With HSE06+D3, we obtain for C10H6S2 (P-1) (P = 1 GPa) a calculated energy band gap of 3.2 eV.

With rVV10, we obtain for C6H3F5O3Se (P-1) (P = 1 GPa) (remark: without LO-TO splitting) a highest-frequency Γ mode without LO–TO splitting of 3234 cm⁻¹.

Calculations on Pt2ZnIn2 (P-3m1) (P = 8 GPa) with PBEsol yield a mean density of states in a window of roughly ±0.2 eV centred on EF of 0.275 states/eV per atom, a shear modulus (VRH average) of 54.50 GPa, a Young's modulus (Voigt–Reuss–Hill average) of 148.3 GPa, a second-order elastic constant C11 of 231.2 GPa, a second-order elastic constant C12 of 153.0 GPa and a second-order elastic constant C13 of 132.7 GPa.

Calculations on Rb2TaBr6 (Fm-3m) (in the unit cell of Cs2TaBr6) with SCAN yield a mean density of states in a window of roughly ±0.2 eV centred on EF of 1.144 states/eV per atom.

Calculations on LaPb (Pm-3m) with HSE06 yield a calculated energy band gap of 0.0 eV.

Calculations on Cs2Fe3SnF12 (R-3m) with PBE+U yield a total magnetic moment per atom of 0.7 Bohr magnetons per atom.

Calculations on Sn2Te2Se (Cmc2_1) with PBEsol yield a mean density of states in a window of roughly ±0.2 eV centred on EF of 0.516 states/eV per atom.

Calculations on IrAsO2F6 (Cmmm) with rev-vdW-DF2 yield a highest spin magnetic moment among all atomic sites of 1.191 μB.